FrCuInF6 (space group Imma); DFT-r2SCAN; spacing between the uppermost valence band and the next one of like spin: 0.65 eV
AlO4VZn (space group #74); r2SCAN+U; spacing between the uppermost valence band and the next one of like spin: 0.03 eV
CuO9Se3Sr2 (space group #2); DFT-r2SCAN; spacing between the uppermost valence band and the next one of like spin: 0.11 eV
Ag2NpRb2S4 (space group #12); r2SCAN+rVV10; spacing between the uppermost valence band and the next one of like spin: 0.29 eV
Ba2NpZrO6 (space group C2/m); DFT-r2SCAN; spacing between the uppermost valence band and the next one of like spin: 0.00 eV
BiFeO6SrTi (space group #146); r2SCAN+U; spacing between the uppermost valence band and the next one of like spin: 0.01 eV
BaCuF5 (space group C2/m); DFT-r2SCAN; spacing between the uppermost valence band and the next one of like spin: 0.41 eV
F6GeMn (space group #148); r2SCAN+U; spacing between the uppermost valence band and the next one of like spin: 0.08 eV
Na2MnN2 (space group Ibam); DFT-r2SCAN; spacing between the uppermost valence band and the next one of like spin: 0.00 eV
Sr2HoCu2GaO7 (space group Ima2); DFT-r2SCAN; spacing between the uppermost valence band and the next one of like spin: 0.00 eV
RaPuO4(OH)·H2O (space group #2); DFT-r2SCAN; spacing between the uppermost valence band and the next one of like spin: 0.00 eV; energy distance to the opposite-spin VBM: 0.01 eV
NaBi2OsO6 (space group R3); DFT-r2SCAN; spacing between the uppermost valence band and the next one of like spin: 0.15 eV
LaMo2O6 (space group #4); r2SCAN+U; spacing between the uppermost valence band and the next one of like spin: 0.03 eV
CuHPO3·2H2O (space group #19); DFT-r2SCAN; spacing between the uppermost valence band and the next one of like spin: 0.06 eV
NiAs-type manganese monoselenide; DFT-r2SCAN; spacing between the uppermost valence band and the next one of like spin: 0.00 eV
KCoPO4·H2O (space group #7); r2SCAN+U; spacing between the uppermost valence band and the next one of like spin: 0.04 eV
GeO5RuSr (space group #15); DFT-r2SCAN; spacing between the uppermost valence band and the next one of like spin: 0.00 eV
BrCl3MnTl2 (space group #71); r2SCAN+U+rVV10; spacing between the uppermost valence band and the next one of like spin: 0.39 eV
F3O2Ru2 (space group #15); DFT-r2SCAN; spacing between the uppermost valence band and the next one of like spin: 0.00 eV
Ga2MnSTe3 (space group #1); r2SCAN+rVV10; spacing between the uppermost valence band and the next one of like spin: 0.09 eV
Ba2CoF6 (space group #139); r2SCAN+U; spacing between the uppermost valence band and the next one of like spin: 0.08 eV
K3PdSc2O6 (space group C2/m); DFT-r2SCAN; spacing between the uppermost valence band and the next one of like spin: 0.75 eV
Br3ClOs (space group #9); r2SCAN+rVV10; spacing between the uppermost valence band and the next one of like spin: 0.04 eV
Li2NaNpS4 (space group #119); DFT-r2SCAN; spacing between the uppermost valence band and the next one of like spin: 0.16 eV